Simulation summary

* (0001) face of ruthenium with atomic oxygen adsorbed in one of every four hcp hollows (2×2 periodicity), tetrakis(dimethylamido)hafnium adsorbed on a full inhibitor layer of aniline (bound by aniline → C6H6N* + ½ H2; 4.0 per nm²), less one molecule per cell,, cell footprint 1.76 nm²: transition-state theory on optB88-vdW//r2SCAN+rVV10 (remark: not checked against measurements; with estimated vibrations) Arrhenius parameter E$_a$ of molecular desorption at 250 °C 1.21 eV, log10 of the molecular desorption rate constant in s⁻¹ at 150 °C 4.6, log10 of the molecular desorption rate constant in s⁻¹ at 250 °C 7.4, log10 of the molecular desorption rate constant in s⁻¹ at 350 °C 9.3
* clean TiN (100) facet, bis(ethylcyclopentadienyl)ruthenium adsorbed on a full inhibitor layer of 2,2,6,6-tetramethyl-3,5-heptanedione (enol) (bound by Hthd → C11H19O2* + ½ H2; 1.7 per nm²), less one molecule per cell,, cell footprint 1.78 nm²: transition-state theory on r2SCAN+rVV10 (remark: not checked against measurements; with estimated vibrations) Arrhenius parameter E$_a$ of molecular desorption at 250 °C 1.28 eV, log₁₀ of the Arrhenius prefactor for desorption of the intact molecule, in s⁻¹, at 250 °C 18.2, log10 of the molecular desorption rate constant in s⁻¹ at 150 °C 2.9, log10 of the molecular desorption rate constant in s⁻¹ at 250 °C 5.9, log10 of the molecular desorption rate constant in s⁻¹ at 350 °C 7.9
* β-Si$_3$N$_4$(0001) with 6.0 Si-H/nm² and 6.0 NH/nm², MoF6 adsorbed, cell footprint 1.50 nm²: transition-state theory on rev-vdW-DF2//r2SCAN+rVV10 (remark: not checked against measurements; includes a rearrangement of the surface; the adsorbed molecule has a nearly broken bond) Arrhenius parameter E$_a$ of molecular desorption at 250 °C 1.00 eV, log10 of the molecular desorption rate constant in s⁻¹ at 150 °C 3.6, log10 of the molecular desorption rate constant in s⁻¹ at 250 °C 5.9, log10 of the molecular desorption rate constant in s⁻¹ at 350 °C 7.5, log10 of the molecular desorption rate constant in s⁻¹ at 450 °C 8.6
* amorphous HfO2 with 6.7 OH per nm², HfCl4 adsorbed on a full inhibitor layer of FC6H4NH2 (bound by FC6H4NH2 + OH* → C6H5NF* + H2O; 3.3 per nm²), 1.19 nm² cell: transition-state theory on rev-vdW-DF2//r2SCAN+rVV10 (remark: not checked against measurements; it binds more strongly between the inhibitors; one patch of a glass that a learned potential made; rates may be too high at low temperature; with estimated vibrations) Arrhenius parameter E$_a$ of molecular desorption at 250 °C 0.57 eV, log10 of the molecular desorption rate constant in s⁻¹ at 150 °C 11.4, log10 of the molecular desorption rate constant in s⁻¹ at 250 °C 12.7
* Mo native oxide, modeled as a-MoO$_3$ with 4.1 OH/nm², tetrakis(dimethylamido)hafnium adsorbed on a full inhibitor layer of bis(dimethylamino)dimethylsilane (bound by SiMe2(NMe2)2 + H* → SiC4H12N* + C2H7N; 2.0 per nm²), less one molecule per cell,, cell footprint 1.46 nm²: transition-state theory on r2SCAN+rVV10 (remark: not checked against measurements; one patch of a glass that a learned potential made; with estimated vibrations) Arrhenius parameter E$_a$ of molecular desorption at 250 °C 1.98 eV, log₁₀ of the Arrhenius prefactor for desorption of the intact molecule, in s⁻¹, at 250 °C 20.4, log10 of the molecular desorption rate constant in s⁻¹ at 150 °C -3.2, log10 of the molecular desorption rate constant in s⁻¹ at 250 °C 1.3, log10 of the molecular desorption rate constant in s⁻¹ at 350 °C 4.4
* amorphous Ta2O5 with 4.7 OH per nm², carrying the product of O-H* + Ru(acac)3 → O-Ru(acac)2* + Hacac, H2 adsorbed, cell footprint 1.27 nm²: transition-state theory on r2SCAN+rVV10 (remark: not checked against measurements; a structure isn't fully relaxed; one patch of a glass that a learned potential made; the slab has a lower form) Arrhenius parameter E$_a$ of molecular desorption at 250 °C 0.62 eV, log₁₀ of the Arrhenius prefactor for desorption of the intact molecule, in s⁻¹, at 250 °C 15.2, log10 of the molecular desorption rate constant in s⁻¹ at 150 °C 7.8, log10 of the molecular desorption rate constant in s⁻¹ at 250 °C 9.2, log10 of the molecular desorption rate constant in s⁻¹ at 350 °C 10.2, log10 of the molecular desorption rate constant in s⁻¹ at 450 °C 10.9
* OH/H-terminated Si$_{0.5}$Ge$_{0.5}$(100) (Si-OH and Ge-H on every dimer, alternating from side to side along the row), RuO4 adsorbed, cell footprint 1.22 nm²: transition-state theory on HSE06-D3(BJ)//r2SCAN+rVV10 (remark: not checked against measurements; a lower, reacted state exists; an electron probably moves on adsorption; one random arrangement of the alloy) Arrhenius parameter E$_a$ of molecular desorption at 250 °C 0.63 eV, log10 of the molecular desorption rate constant in s⁻¹ at 150 °C 8.5, log10 of the molecular desorption rate constant in s⁻¹ at 250 °C 9.9, log10 of the molecular desorption rate constant in s⁻¹ at 350 °C 10.9, log10 of the molecular desorption rate constant in s⁻¹ at 450 °C 11.5
* amorphous SiO$_2$ with 4.1 OH per 100 Å² of surface, tris(methylcyclopentadienyl)yttrium adsorbed on a full inhibitor layer of (dimethylamino)trimethylsilane (bound by SiMe3(NMe2) + H* → SiC3H9* + C2H7N; 2.8 per nm²), cell footprint 1.45 nm²: transition-state theory on r2SCAN+rVV10 (remark: not checked against measurements; one patch of a glass that a learned potential made; the slab has a lower form; with estimated vibrations) Arrhenius parameter E$_a$ of molecular desorption at 250 °C 0.65 eV, log₁₀ of the Arrhenius prefactor for desorption of the intact molecule, in s⁻¹, at 250 °C 18.2, log10 of the molecular desorption rate constant in s⁻¹ at 150 °C 10.4, log10 of the molecular desorption rate constant in s⁻¹ at 250 °C 11.9, log10 of the molecular desorption rate constant in s⁻¹ at 350 °C 12.9